Relaxed structures from a DFT study of the reaction Si-H* + Zr(NMe2)4 → Si-Zr(NMe2)3* + HNMe2 (ligand exchange on a hydrogen-ended surface) on Si(111), with one H on each top Si atom

They can include metastable forms, forms that only their symmetry keeps from distorting, and reference structures, such as a clean host or a free molecule. Many lattices were held, and may come from another functional. Learned potentials proposed many of the starting structures, and made any amorphous part.

A slab (8 C, 42 H, 4 N, 54 Si and 1 Zr atoms), relaxed in r2SCAN+rVV10 with the first 27 atoms held:
109
Lattice="11.531 0 0 -5.7655 9.9861 0 0 0 30" pbc="T T F"
H 1.922 1.11 6
H 5.765 1.11 6
H 9.609 1.11 6
H 0 4.438 6
H 3.844 4.438 6
H 7.687 4.438 6
H -1.922 7.767 6
H 1.922 7.767 6
H 5.766 7.767 6
Si 1.922 1.11 7.496
Si 5.765 1.11 7.496
Si 9.609 1.11 7.496
Si 0 4.438 7.496
Si 3.844 4.438 7.496
Si 7.687 4.438 7.496
Si -1.922 7.767 7.496
Si 1.922 7.767 7.496
Si 5.766 7.767 7.496
Si 0 0 8.28
Si 3.844 0 8.28
Si 7.687 0 8.28
Si -1.922 3.329 8.28
Si 1.922 3.329 8.28
Si 5.766 3.329 8.28
Si -3.844 6.657 8.28
Si 0 6.657 8.28
Si 3.844 6.657 8.28
Si -0.001 0 10.63
Si 3.843 0.007 10.624
Si -1.921 3.33 10.63
Si 1.923 3.327 10.631
Si 5.768 3.325 10.627
Si -3.84 6.657 10.628
Si -0.005 6.651 10.625
Si 3.843 6.658 10.628
Si 1.932 9.983 10.624
Si 0.001 2.219 11.417
Si 3.846 2.222 11.426
Si 7.692 2.214 11.408
Si -1.924 5.546 11.431
Si 1.921 5.547 11.412
Si 5.767 5.547 11.4
Si -3.84 8.879 11.405
Si 0.002 8.876 11.38
Si 3.85 8.872 11.43
Si 5.768 5.548 13.742
Si 0.002 8.876 13.714
Si 0.001 2.218 13.769
Si 3.849 2.227 13.784
Si 7.694 2.212 13.754
Si -1.933 5.545 13.791
Si 1.918 5.548 13.761
Si -3.836 8.882 13.752
Si 3.856 8.867 13.79
Si 1.924 1.109 14.529
Si 5.777 1.093 14.504
Si 9.612 1.106 14.532
Si 0 4.437 14.533
Si 7.668 4.424 14.527
Si 3.848 4.456 14.526
Si -1.909 7.782 14.507
Si 1.907 7.77 14.508
Si 5.793 7.755 14.528
H 5.806 1.035 15.996
H 1.913 1.093 16.026
H 9.608 1.122 16.03
H 0.015 4.431 16.03
H 7.583 4.402 16.02
H 3.871 4.506 16.022
H 5.86 7.71 16.021
H -1.866 7.844 15.998
H 1.829 7.784 15.999
H -2.405 5.681 17.118
H 3.927 2.464 17.207
H 4.07 8.428 17.195
H 3.404 6.821 17.508
H -3.391 6.996 17.777
H 5.55 2.389 17.907
H 8.625 3.309 17.925
C -2.91 6.045 18.029
C 3.881 7.683 17.986
C 4.502 2.603 18.137
H 2.348 4.277 18.073
H 6.133 9.126 18.447
N 7.648 5.1 18.514
N 5.1 7.289 18.649
N 4.363 3.939 18.66
H 3.152 8.136 18.681
C 8.232 3.812 18.825
H -2.117 6.244 18.771
H 4.147 1.843 18.853
C 2.989 4.275 18.971
Zr 5.723 5.389 19.173
C 5.796 8.419 19.224
H 7.485 3.142 19.272
H 2.921 5.279 19.417
H 9.062 3.9 19.546
H 2.545 3.57 19.693
H 6.688 8.091 19.775
H 5.164 8.981 19.931
N 5.937 5.332 21.231
H 7.847 6.21 21.168
H 4.099 4.41 21.667
C 7.106 5.865 21.898
C 4.975 4.819 22.18
H 7.597 5.104 22.528
H 6.858 6.716 22.554
H 5.402 4.012 22.798
H 4.623 5.601 22.873

A slab (8 C, 42 H, 4 N, 54 Si and 1 Zr atoms), relaxed in r2SCAN+rVV10 with the first 27 atoms held:
109
Lattice="11.531 0 0 -5.7655 9.9861 0 0 0 30" pbc="T T F"
H 1.922 1.11 6
H 5.765 1.11 6
H 9.609 1.11 6
H 0 4.438 6
H 3.844 4.438 6
H 7.687 4.438 6
H -1.922 7.767 6
H 1.922 7.767 6
H 5.766 7.767 6
Si 1.922 1.11 7.496
Si 5.765 1.11 7.496
Si 9.609 1.11 7.496
Si 0 4.438 7.496
Si 3.844 4.438 7.496
Si 7.687 4.438 7.496
Si -1.922 7.767 7.496
Si 1.922 7.767 7.496
Si 5.766 7.767 7.496
Si 0 0 8.28
Si 3.844 0 8.28
Si 7.687 0 8.28
Si -1.922 3.329 8.28
Si 1.922 3.329 8.28
Si 5.766 3.329 8.28
Si -3.844 6.657 8.28
Si 0 6.657 8.28
Si 3.844 6.657 8.28
Si -0.001 0 10.63
Si 3.844 0.005 10.63
Si 7.688 0.002 10.628
Si 1.922 3.327 10.631
Si 5.771 3.324 10.624
Si 9.604 3.33 10.631
Si -3.833 6.653 10.622
Si -0.006 6.653 10.628
Si 3.846 6.657 10.625
Si -0.002 2.22 11.416
Si 3.846 2.224 11.426
Si 7.689 2.215 11.424
Si -1.92 5.544 11.433
Si 1.922 5.549 11.408
Si 5.773 5.546 11.383
Si -3.841 8.873 11.406
Si 0 8.874 11.406
Si 3.842 8.875 11.415
Si 5.854 5.507 13.712
Si -0.005 2.22 13.771
Si 3.85 2.228 13.789
Si 7.686 2.295 13.773
Si -1.987 5.505 13.786
Si 1.924 5.544 13.76
Si -3.839 8.869 13.756
Si -0.01 8.877 13.756
Si 3.848 8.876 13.77
Si 1.919 1.102 14.52
Si 5.79 1.116 14.508
Si 9.586 1.121 14.511
Si -0.014 4.449 14.515
Si 3.893 4.479 14.477
Si -1.923 7.741 14.51
Si 5.774 7.724 14.474
Si 1.915 7.766 14.506
Si 7.676 4.438 14.739
H 1.902 1.069 16.021
H 5.778 1.097 16.013
H 9.601 1.121 16.016
H 0.011 4.439 16.02
H 3.955 4.569 15.981
H 5.793 7.664 15.974
H -1.928 7.771 16.015
H 1.885 7.759 16.006
H 7.18 4.582 16.815
H 2.316 3.221 17.296
H 4.174 8.76 17.305
H 3.929 2.538 17.474
H 7.81 2.551 17.526
H -2.248 4.517 17.784
H -4.93 8.655 17.836
N 7.174 4.533 17.916
H -2.975 6.121 17.89
H 6.128 2.687 18.04
C 3.126 3.042 18.018
H 3.079 7.595 18.053
C 7.136 3.086 18.208
C 3.975 8.195 18.228
C 8.489 5.098 18.267
N 3.586 4.278 18.605
H 1.733 5.318 18.579
N 5.102 7.353 18.571
H 2.741 2.352 18.786
Zr 5.286 5.353 18.821
C 6.32 8.121 18.755
H 7.163 7.467 19.019
H 3.76 8.923 19.026
H 7.429 2.902 19.244
C 2.529 5.013 19.276
H -2.907 5.084 19.352
H 6.214 8.86 19.564
H 2.923 5.933 19.742
H 2.077 4.422 20.087
H 4.986 3.131 20.809
N 5.779 5.083 20.798
H 6.565 6.994 21.2
C 5.436 3.856 21.494
C 6.336 6.057 21.712
H 6.326 3.39 21.946
H 7.264 5.689 22.179
H 4.718 4.039 22.309
H 5.634 6.288 22.529

A slab (8 C, 42 H, 4 N, 54 Si and 1 Zr atoms), relaxed in r2SCAN+rVV10 with the first 27 atoms held:
109
Lattice="11.531 0 0 -5.7655 9.9861 0 0 0 30" pbc="T T F"
H 1.922 1.11 6
H 5.765 1.11 6
H 9.609 1.11 6
H 0 4.438 6
H 3.844 4.438 6
H 7.687 4.438 6
H -1.922 7.767 6
H 1.922 7.767 6
H 5.766 7.767 6
Si 1.922 1.11 7.496
Si 5.765 1.11 7.496
Si 9.609 1.11 7.496
Si 0 4.438 7.496
Si 3.844 4.438 7.496
Si 7.687 4.438 7.496
Si -1.922 7.767 7.496
Si 1.922 7.767 7.496
Si 5.766 7.767 7.496
Si 0 0 8.28
Si 3.844 0 8.28
Si 7.687 0 8.28
Si -1.922 3.329 8.28
Si 1.922 3.329 8.28
Si 5.766 3.329 8.28
Si -3.844 6.657 8.28
Si 0 6.657 8.28
Si 3.844 6.657 8.28
Si 3.84 0.002 10.625
Si 7.682 0.029 10.632
Si 11.53 -0.001 10.626
Si 1.921 3.323 10.627
Si 5.769 3.331 10.632
Si 9.593 3.326 10.635
Si -0.013 6.639 10.622
Si 3.854 6.658 10.625
Si 7.684 6.652 10.631
Si -0.009 2.218 11.406
Si 3.847 2.221 11.419
Si -1.936 5.536 11.438
Si 1.928 5.55 11.383
Si 5.77 5.541 11.431
Si -3.843 8.875 11.412
Si 0.003 8.863 11.362
Si 3.831 8.884 11.389
Si 7.678 2.242 11.485
Si 1.938 5.548 13.723
Si 0.003 8.854 13.689
Si 3.829 8.897 13.73
Si -0.012 2.214 13.756
Si 3.851 2.22 13.775
Si -2.015 5.499 13.799
Si 5.822 5.52 13.783
Si -3.849 8.876 13.766
Si 7.667 2.332 13.872
Si 1.919 1.117 14.513
Si 5.772 1.063 14.48
Si 9.583 1.123 14.52
Si 0.001 4.454 14.453
Si 3.859 4.454 14.512
Si -1.909 7.747 14.47
Si 1.919 7.764 14.483
Si 5.74 7.761 14.464
Si 7.648 4.506 14.897
H 5.709 0.855 15.956
H 1.911 1.136 16.014
H 9.648 1.056 16.019
H 0.109 4.441 15.951
H 3.817 4.482 16.012
H -1.85 7.771 15.972
H 1.898 7.768 15.984
H 5.714 7.764 15.95
H -1.736 5.103 16.658
H 6.564 2.612 16.926
H 4.823 2.593 17.21
H -4.31 9.008 17.163
H 9.085 2.97 17.472
H -0.699 3.213 17.625
C 5.802 2.709 17.702
N -1.872 4.995 17.666
H -2.999 8.029 17.821
H 4.87 8.397 17.815
C -1.676 3.565 17.975
C -4.027 8.368 18.012
Zr 7.381 5.375 18.114
H 0.144 5.513 18.087
H -0.997 6.871 18.059
N 6.605 7.246 18.159
H 5.917 1.867 18.407
N 5.918 3.984 18.362
C -0.872 5.827 18.354
H 4.585 6.806 18.531
C 5.268 7.66 18.529
H -4.006 8.998 18.917
H 3.923 4.127 19.047
H -1.747 3.425 19.054
C 4.954 4.121 19.436
H -1.017 5.735 19.431
H 5.255 8.124 19.529
H 5.115 5.049 19.994
H 5.032 3.286 20.15
N 7.914 5.32 20.126
H 7.732 3.229 20.271
H -3.422 7.394 20.422
C 7.997 4.092 20.888
C -3.371 6.459 20.983
H 9.009 3.921 21.297
H -2.378 6.41 21.464
H 7.311 4.107 21.752
H 7.42 6.516 21.8

A slab (8 C, 42 H, 4 N, 54 Si and 1 Zr atoms), relaxed in r2SCAN+rVV10 with the first 27 atoms held:
109
Lattice="11.531 0 0 -5.7655 9.9861 0 0 0 30" pbc="T T F"
H 1.922 1.11 6
H 5.765 1.11 6
H 9.609 1.11 6
H 0 4.438 6
H 3.844 4.438 6
H 7.687 4.438 6
H -1.922 7.767 6
H 1.922 7.767 6
H 5.766 7.767 6
Si 1.922 1.11 7.496
Si 5.765 1.11 7.496
Si 9.609 1.11 7.496
Si 0 4.438 7.496
Si 3.844 4.438 7.496
Si 7.687 4.438 7.496
Si -1.922 7.767 7.496
Si 1.922 7.767 7.496
Si 5.766 7.767 7.496
Si 0 0 8.28
Si 3.844 0 8.28
Si 7.687 0 8.28
Si -1.922 3.329 8.28
Si 1.922 3.329 8.28
Si 5.766 3.329 8.28
Si -3.844 6.657 8.28
Si 0 6.657 8.28
Si 3.844 6.657 8.28
Si 7.689 0.002 10.629
Si -1.92 3.328 10.631
Si 1.92 3.327 10.627
Si 5.769 3.333 10.624
Si -3.839 6.655 10.629
Si 0.004 6.653 10.626
Si 3.845 6.659 10.631
Si -1.921 9.984 10.626
Si 5.763 9.983 10.627
Si 0.001 2.213 11.415
Si 3.848 2.222 11.397
Si 7.687 2.221 11.417
Si -1.916 5.547 11.42
Si 1.926 5.545 11.417
Si 5.768 5.55 11.415
Si -3.846 8.875 11.408
Si 0.003 8.872 11.403
Si 3.843 8.877 11.424
Si 3.849 2.222 13.739
Si 0.001 8.87 13.748
Si 0.001 2.208 13.766
Si 7.683 2.224 13.769
Si -1.912 5.548 13.774
Si 1.925 5.541 13.77
Si 5.771 5.551 13.766
Si -3.845 8.877 13.756
Si 3.84 8.879 13.78
Si 1.939 1.11 14.508
Si 5.758 1.1 14.504
Si 9.601 1.116 14.534
Si 0.006 4.422 14.527
Si 3.851 4.434 14.523
Si 7.695 4.445 14.53
Si -1.923 7.775 14.517
Si 1.917 7.762 14.528
Si 5.768 7.769 14.531
H 2 1.117 15.999
H 5.714 1.061 15.995
H 9.574 1.156 16.029
H 0.007 4.378 16.02
H 3.851 4.42 16.019
H 7.708 4.464 16.024
H -1.931 7.817 16.011
H 1.902 7.762 16.025
H 5.779 7.758 16.027
H -0.109 0.259 17.052
H 7.632 1.952 17.333
H -0.883 6.066 17.276
H 6.281 3.09 17.438
H 3.444 9.404 17.828
H 0.623 1.63 17.898
H -2.493 5.743 17.947
C 0.02 0.728 18.043
C 6.897 2.386 18.023
H 1.064 4.662 18.119
C -1.428 5.786 18.192
H 6.228 1.571 18.352
H 0.606 0.02 18.654
N 10.286 1.051 18.651
N -0.976 4.52 18.712
C 3.675 9.871 18.802
H -1.274 6.607 18.913
C 0.441 4.528 19.019
N 7.552 3.037 19.134
H 8.482 0.152 19.268
Zr 9.586 2.845 19.408
H 4.145 9.097 19.43
H 0.747 3.58 19.488
H 5.986 4.389 19.572
H 0.703 5.333 19.726
C 6.599 3.613 20.058
H 5.904 2.855 20.456
H 7.114 4.071 20.907
N -1.629 2.874 21.445
H -1.521 4.969 21.564
H 9.892 0.785 21.68
C -1.461 4.089 22.213
C 10.013 1.695 22.277
H -0.485 4.118 22.727
H -0.536 1.635 22.775
H -2.236 4.19 22.99
H 9.246 1.681 23.068

A slab (8 C, 42 H, 4 N, 54 Si and 1 Zr atoms), relaxed in r2SCAN+rVV10 with the first 27 atoms held:
109
Lattice="11.531 0 0 -5.7655 9.9861 0 0 0 30" pbc="T T F"
H 1.922 1.11 6
H 5.765 1.11 6
H 9.609 1.11 6
H 0 4.438 6
H 3.844 4.438 6
H 7.687 4.438 6
H -1.922 7.767 6
H 1.922 7.767 6
H 5.766 7.767 6
Si 1.922 1.11 7.496
Si 5.765 1.11 7.496
Si 9.609 1.11 7.496
Si 0 4.438 7.496
Si 3.844 4.438 7.496
Si 7.687 4.438 7.496
Si -1.922 7.767 7.496
Si 1.922 7.767 7.496
Si 5.766 7.767 7.496
Si 0 0 8.28
Si 3.844 0 8.28
Si 7.687 0 8.28
Si -1.922 3.329 8.28
Si 1.922 3.329 8.28
Si 5.766 3.329 8.28
Si -3.844 6.657 8.28
Si 0 6.657 8.28
Si 3.844 6.657 8.28
Si 0.002 0.001 10.625
Si 3.847 0.001 10.626
Si 7.685 0.001 10.626
Si -1.922 3.329 10.629
Si 1.926 3.331 10.625
Si 5.77 3.331 10.631
Si -3.843 6.657 10.63
Si -0.003 6.655 10.628
Si 3.846 6.653 10.627
Si 0.005 2.221 11.406
Si 3.847 2.22 11.411
Si 7.691 2.218 11.42
Si -1.923 5.546 11.423
Si 1.922 5.549 11.412
Si 5.769 5.549 11.426
Si -3.839 8.878 11.408
Si 0.001 8.873 11.413
Si 3.842 8.875 11.396
Si 3.842 8.875 13.737
Si 0.01 2.221 13.752
Si 3.849 2.221 13.76
Si 7.694 2.217 13.773
Si -1.927 5.543 13.778
Si 1.92 5.55 13.762
Si 5.77 5.552 13.782
Si -3.837 8.882 13.756
Si 0.001 8.873 13.763
Si 1.928 1.112 14.521
Si 5.768 1.105 14.519
Si 9.627 1.1 14.503
Si 0.002 4.436 14.527
Si 3.841 4.44 14.519
Si 7.686 4.431 14.549
Si -1.922 7.767 14.529
Si 1.928 7.77 14.522
Si 5.766 7.786 14.507
H 1.921 1.111 16.017
H 5.754 1.097 16.011
H 9.67 1.067 15.995
H 0.011 4.427 16.023
H 3.821 4.431 16.012
H 7.676 4.408 16.045
H -1.921 7.78 16.025
H 1.94 7.775 16.019
H 5.751 7.848 15.998
H 7.812 0.752 17.339
H 4.598 6.302 17.359
H 7.14 6.502 17.351
H 4.619 2.713 17.53
H 9.315 2.864 17.508
H 3.857 1.198 18.034
H 2.943 2.724 18.098
C 3.934 2.272 18.275
C 7.563 0.938 18.397
C 4.683 6.036 18.425
C 7.067 6.272 18.427
H 6.545 0.572 18.564
C 9.007 2.847 18.566
N 7.665 2.337 18.745
H 3.849 5.368 18.667
N 5.949 5.406 18.73
H 8.016 5.809 18.723
H 9.09 3.874 18.944
H 8.248 0.317 19
H 4.544 6.968 19
H 6.991 7.236 18.96
H 9.749 2.242 19.114
N 4.418 2.506 19.618
Zr 6.191 3.531 19.576
H 3.46 0.851 20.52
C 3.56 1.943 20.631
H 2.543 2.365 20.585
N 6.763 3.863 21.524
H 3.967 2.147 21.625
H 7.687 1.982 21.697
H 6 5.812 21.679
C 7.505 2.883 22.292
C 6.539 5.076 22.283
H 8.483 3.273 22.616
H 7.487 5.535 22.609
H 6.959 2.581 23.201
H 5.946 4.883 23.191

A slab (8 C, 42 H, 4 N, 54 Si and 1 Zr atoms), relaxed in r2SCAN+rVV10 with the first 27 atoms held:
109
Lattice="11.531 0 0 -5.7655 9.9861 0 0 0 30" pbc="T T F"
H 1.922 1.11 6
H 5.765 1.11 6
H 9.609 1.11 6
H 0 4.438 6
H 3.844 4.438 6
H 7.687 4.438 6
H -1.922 7.767 6
H 1.922 7.767 6
H 5.766 7.767 6
Si 1.922 1.11 7.496
Si 5.765 1.11 7.496
Si 9.609 1.11 7.496
Si 0 4.438 7.496
Si 3.844 4.438 7.496
Si 7.687 4.438 7.496
Si -1.922 7.767 7.496
Si 1.922 7.767 7.496
Si 5.766 7.767 7.496
Si 0 0 8.28
Si 3.844 0 8.28
Si 7.687 0 8.28
Si -1.922 3.329 8.28
Si 1.922 3.329 8.28
Si 5.766 3.329 8.28
Si -3.844 6.657 8.28
Si 0 6.657 8.28
Si 3.844 6.657 8.28
Si -0.001 0.001 10.627
Si 3.845 0.001 10.624
Si 7.693 0.001 10.627
Si -1.921 3.332 10.632
Si 1.921 3.328 10.629
Si 5.767 3.325 10.628
Si -3.842 6.656 10.629
Si -0.004 6.654 10.628
Si 3.842 6.657 10.626
Si 0 2.219 11.417
Si 3.844 2.218 11.414
Si 7.691 2.218 11.419
Si -1.924 5.547 11.433
Si 1.92 5.548 11.412
Si 5.764 5.545 11.404
Si -3.842 8.878 11.404
Si 0.004 8.876 11.398
Si 3.847 8.873 11.417
Si 5.764 5.544 13.749
Si -3.841 8.88 13.749
Si 0.007 8.877 13.74
Si 0 2.218 13.769
Si 3.845 2.218 13.765
Si 7.692 2.219 13.772
Si -1.928 5.549 13.794
Si 1.919 5.547 13.761
Si 3.851 8.869 13.769
Si 1.923 1.107 14.525
Si 5.769 1.102 14.513
Si 9.613 1.101 14.531
Si 0.003 4.436 14.535
Si 3.843 4.44 14.516
Si 7.671 4.437 14.539
Si -1.915 7.785 14.515
Si 1.92 7.767 14.52
Si 5.78 7.758 14.514
H 1.923 1.095 16.021
H 5.768 1.075 16.007
H 9.621 1.085 16.026
H 0.032 4.427 16.031
H 3.845 4.441 16.01
H 7.602 4.443 16.034
H 5.815 7.738 16.006
H -1.901 7.848 16.007
H 1.895 7.773 16.015
H -2.136 5.664 16.996
H 9.207 3.229 17.333
H 3.992 7.117 17.331
H 5.784 3.303 17.546
H 4.176 2.72 18.004
C -2.345 5.796 18.071
H 5.965 8.58 18.074
H 3.735 5.593 18.199
H -2.854 6.761 18.184
H 5.613 1.718 18.314
C 5.231 2.753 18.325
C 4.09 6.622 18.311
C 9.022 3.437 18.402
N 8.382 4.718 18.596
H -1.368 5.867 18.58
H 8.402 2.624 18.797
N 5.453 6.643 18.793
H -1.529 3.391 18.906
H 3.403 7.143 19.001
C 5.925 7.995 19.009
H -4.597 7.995 19.439
Zr 6.569 5.061 19.537
N 5.4 3.38 19.618
H 5.274 8.547 19.709
H 3.625 2.642 20.498
C 4.712 2.679 20.675
H 5.059 1.636 20.768
H -2.451 5.061 21.47
N 7.057 5.607 21.455
H 4.883 3.175 21.634
H 5.097 6.319 21.744
C -3.193 5.529 22.123
C 6.052 6.248 22.279
H -2.818 6.528 22.403
H 6.347 7.27 22.567
H 8.277 4.937 23.05
H 5.869 5.687 23.21

A slab (8 C, 42 H, 4 N, 54 Si and 1 Zr atoms), relaxed in r2SCAN+rVV10 with the first 27 atoms held:
109
Lattice="11.531 0 0 -5.7655 9.9861 0 0 0 30" pbc="T T F"
H 1.922 1.11 6
H 5.766 1.11 6
H 9.609 1.11 6
H 0 4.438 6
H 3.844 4.438 6
H 7.687 4.438 6
H -1.922 7.767 6
H 1.922 7.767 6
H 5.766 7.767 6
Si 1.922 1.11 7.496
Si 5.766 1.11 7.496
Si 9.609 1.11 7.496
Si 0 4.438 7.496
Si 3.844 4.438 7.496
Si 7.687 4.438 7.496
Si -1.922 7.767 7.496
Si 1.922 7.767 7.496
Si 5.766 7.767 7.496
Si 0 0 8.28
Si 3.844 0 8.28
Si 7.687 0 8.28
Si -1.922 3.329 8.28
Si 1.922 3.329 8.28
Si 5.766 3.329 8.28
Si -3.844 6.658 8.28
Si 0 6.658 8.28
Si 3.844 6.658 8.28
Si 3.842 0.008 10.624
Si 11.529 -0.001 10.629
Si -1.921 3.329 10.63
Si 1.924 3.326 10.63
Si 5.767 3.326 10.629
Si -3.841 6.658 10.628
Si -0.005 6.65 10.623
Si 3.844 6.658 10.628
Si 1.93 9.984 10.626
Si 0.001 2.218 11.417
Si 3.847 2.222 11.431
Si 7.69 2.216 11.413
Si -1.924 5.545 11.429
Si 1.921 5.547 11.406
Si 5.767 5.546 11.405
Si -3.842 8.879 11.408
Si 0 8.874 11.378
Si 3.848 8.873 11.43
Si 5.768 5.548 13.749
Si 0.001 8.873 13.711
Si 0.001 2.216 13.769
Si 3.851 2.228 13.792
Si 7.692 2.212 13.763
Si -1.928 5.544 13.788
Si 1.919 5.547 13.753
Si -3.839 8.882 13.755
Si 3.851 8.866 13.79
Si 1.925 1.11 14.533
Si 5.775 1.085 14.508
Si 9.612 1.106 14.535
Si 0.004 4.435 14.53
Si 7.673 4.429 14.532
Si 3.845 4.461 14.531
Si -1.911 7.78 14.505
Si 1.904 7.766 14.507
Si 5.788 7.757 14.53
H 5.808 0.999 15.997
H 1.914 1.095 16.03
H 9.61 1.119 16.033
H 0.026 4.432 16.027
H 7.618 4.423 16.028
H 3.844 4.531 16.025
H 5.846 7.709 16.023
H -1.872 7.84 15.997
H 1.826 7.771 15.998
H 4.207 2.578 17.157
H -2.203 5.552 17.188
H 3.928 8.267 17.156
H 5.923 2.862 17.47
H 3.317 6.718 17.76
H -3.002 6.961 17.901
C 4.943 2.784 17.952
H 8.647 3.249 18.042
C -2.616 5.962 18.125
C 3.854 7.626 18.051
H 6.158 9.093 18.061
H 2.524 3.888 18.46
H 4.956 1.897 18.61
N 5.153 7.297 18.58
N 4.628 3.996 18.668
N 7.872 5.126 18.663
H -1.772 6.07 18.827
H 3.235 8.176 18.782
C 5.917 8.473 18.941
C 8.327 3.783 18.953
C 3.3 3.961 19.242
Zr 5.93 5.502 19.214
H 7.524 3.185 19.41
H -4.661 8.19 19.411
H 9.177 3.777 19.655
H 5.378 9.112 19.66
H 3.098 4.873 19.817
H 3.162 3.105 19.923
N 5.9 5.67 21.278
H 4.08 6.724 21.285
H 7.721 4.688 21.643
C 4.812 6.308 21.986
C 6.901 5.163 22.19
H 4.28 5.606 22.65
H 5.169 7.139 22.618
H 7.338 5.967 22.806
H 6.485 4.416 22.886

A slab (6 C, 35 H, 3 N, 54 Si and 1 Zr atoms), relaxed in r2SCAN+rVV10 with the first 27 atoms held:
99
Lattice="11.531 0 0 -5.7655 9.9861 0 0 0 30" pbc="T T F"
H 1.922 1.11 6
H 5.765 1.11 6
H 9.609 1.11 6
H 0 4.438 6
H 3.844 4.438 6
H 7.687 4.438 6
H -1.922 7.767 6
H 1.922 7.767 6
H 5.766 7.767 6
Si 1.922 1.11 7.496
Si 5.765 1.11 7.496
Si 9.609 1.11 7.496
Si 0 4.438 7.496
Si 3.844 4.438 7.496
Si 7.687 4.438 7.496
Si -1.922 7.767 7.496
Si 1.922 7.767 7.496
Si 5.766 7.767 7.496
Si 0 0 8.28
Si 3.844 0 8.28
Si 7.687 0 8.28
Si -1.922 3.329 8.28
Si 1.922 3.329 8.28
Si 5.766 3.329 8.28
Si -3.844 6.657 8.28
Si 0 6.657 8.28
Si 3.844 6.657 8.28
Si 3.847 -0.001 10.62
Si 7.686 0.011 10.631
Si 11.53 0 10.621
Si 1.923 3.331 10.621
Si 5.773 3.335 10.632
Si 9.6 3.33 10.633
Si -0.009 6.648 10.63
Si 7.69 6.648 10.632
Si 3.855 6.654 10.631
Si 0 2.22 11.395
Si 3.846 2.22 11.392
Si 7.685 2.224 11.449
Si -1.926 5.54 11.447
Si 5.773 5.547 11.445
Si 1.926 5.552 11.4
Si -3.842 8.875 11.389
Si 0.004 8.87 11.396
Si 3.841 8.877 11.402
Si 0.006 2.218 13.737
Si 3.843 2.217 13.734
Si 1.932 5.546 13.746
Si -3.84 8.88 13.73
Si -0.002 8.867 13.741
Si 3.844 8.886 13.748
Si 7.682 2.273 13.817
Si -1.965 5.514 13.812
Si 5.818 5.525 13.81
Si 1.926 1.107 14.498
Si 5.757 1.1 14.494
Si 9.614 1.121 14.505
Si 0.01 4.434 14.498
Si 3.855 4.432 14.5
Si -1.928 7.762 14.494
Si 1.926 7.767 14.506
Si 5.772 7.776 14.493
Si 7.688 4.439 14.763
H 1.931 1.103 15.998
H 5.658 1.055 15.988
H 9.7 1.107 15.998
H 0.08 4.378 15.993
H 3.801 4.374 15.993
H -1.952 7.841 15.987
H 1.92 7.767 16.007
H 5.795 7.876 15.987
H 8.144 0.899 17.459
H 6.787 2.014 17.489
H 4.29 5.896 17.46
H -0.953 6.652 17.473
Zr 7.657 4.493 17.609
H -1.271 4.929 17.598
H 5.93 6.518 17.579
C 7.675 1.694 18.056
C -1.454 5.896 18.093
C 5.198 5.864 18.078
H 3.848 3.542 18.206
N 5.717 4.515 18.211
N -2.878 6.155 18.217
H -2.736 8.257 18.186
N 8.575 2.812 18.274
H 10.356 1.688 18.379
C 4.757 3.624 18.82
C -3.144 7.446 18.807
H 5.175 2.623 18.943
H -4.218 7.611 18.917
H 7.323 1.255 19.003
C 9.779 2.417 18.968
H -0.953 5.867 19.074
H 4.966 6.313 19.057
H -1.115 3.281 19.163
H 4.453 3.99 19.813
H -2.683 7.529 19.803
H 9.54 1.946 19.934

A slab (6 C, 35 H, 3 N, 54 Si and 1 Zr atoms), relaxed in r2SCAN+rVV10 with the first 27 atoms held:
99
Lattice="11.531 0 0 -5.7655 9.9861 0 0 0 30" pbc="T T F"
H 1.922 1.11 6
H 5.765 1.11 6
H 9.609 1.11 6
H 0 4.438 6
H 3.844 4.438 6
H 7.687 4.438 6
H -1.922 7.767 6
H 1.922 7.767 6
H 5.766 7.767 6
Si 1.922 1.11 7.496
Si 5.765 1.11 7.496
Si 9.609 1.11 7.496
Si 0 4.438 7.496
Si 3.844 4.438 7.496
Si 7.687 4.438 7.496
Si -1.922 7.767 7.496
Si 1.922 7.767 7.496
Si 5.766 7.767 7.496
Si 0 0 8.28
Si 3.844 0 8.28
Si 7.687 0 8.28
Si -1.922 3.329 8.28
Si 1.922 3.329 8.28
Si 5.766 3.329 8.28
Si -3.844 6.657 8.28
Si 0 6.657 8.28
Si 3.844 6.657 8.28
Si 7.685 0.011 10.63
Si 1.923 3.331 10.621
Si 5.772 3.335 10.632
Si 9.6 3.331 10.632
Si -0.009 6.649 10.63
Si 7.69 6.648 10.633
Si 3.854 6.653 10.63
Si -1.919 9.985 10.621
Si 5.764 9.984 10.62
Si 0 2.219 11.39
Si 3.846 2.219 11.393
Si 7.684 2.225 11.447
Si -1.925 5.541 11.446
Si 5.773 5.547 11.447
Si 1.925 5.552 11.401
Si -3.843 8.875 11.393
Si 0.003 8.871 11.4
Si 3.839 8.876 11.398
Si 0.003 2.217 13.731
Si 3.841 2.216 13.736
Si 1.93 5.546 13.747
Si -3.843 8.879 13.734
Si -0.004 8.869 13.746
Si 3.841 8.883 13.743
Si 7.681 2.272 13.813
Si -1.965 5.515 13.811
Si 5.817 5.524 13.813
Si 1.921 1.109 14.499
Si 5.757 1.103 14.499
Si 9.612 1.119 14.495
Si 0.008 4.431 14.496
Si 3.852 4.43 14.499
Si -1.93 7.762 14.5
Si 1.924 7.767 14.506
Si 5.766 7.776 14.495
Si 7.69 4.437 14.76
H 1.918 1.109 15.998
H 5.668 1.068 15.993
H 9.697 1.1 15.987
H 0.082 4.365 15.99
H 3.795 4.367 15.992
H -1.954 7.838 15.993
H 1.925 7.769 16.007
H 5.78 7.877 15.989
H 4.367 5.823 17.444
H 8.183 0.834 17.457
H 6.838 1.959 17.547
H 6.008 6.443 17.547
H -0.915 6.676 17.485
Zr 7.726 4.445 17.601
H -1.191 4.943 17.58
C 7.756 1.644 18.066
C 5.276 5.801 18.062
C -1.398 5.896 18.091
H 10.447 1.611 18.191
N 8.679 2.758 18.206
H 3.925 3.477 18.202
N 5.793 4.452 18.217
N -2.828 6.117 18.219
H -2.734 8.223 18.227
C 9.927 2.355 18.812
C 4.827 3.568 18.826
C -3.122 7.391 18.834
H -0.94 3.212 18.943
H 7.462 1.226 19.041
H 5.244 2.569 18.966
H 5.048 6.27 19.032
H -4.198 7.529 18.951
H -0.898 5.863 19.072
H 9.759 1.901 19.8
H 4.511 3.946 19.81
H -2.659 7.466 19.83
